| Compound | System | Theory | Remark | ΔE (stoichiometric to hydroxylated interface, O$_{2}$ and H$_{2}$ references, 0 K, uncorrected) [eV per OH added] |
|---|---|---|---|---|
| short-circuited Pt(111)/Hf$_{0.5}$Zr$_{0.5}$O$_{2}$(111)/Pt(111) capacitor with the film in the ferroelectric Pca2_1 phase | 6 cation planes thick, ordered alloy, fcc Pt strained to fit the film, abrupt single-domain model, polarization counted from cubic fluorite, with 1/2 O added and 1/2 H added for each outermost cation at its top interface, polarized away from the top interface | LDA on r2SCAN+rVV10 geometries | not checked against measurements; an electrode reconstructed; an electrode reconstructed in the reference capacitor; includes any change in the interface's reconstruction | -2.45 |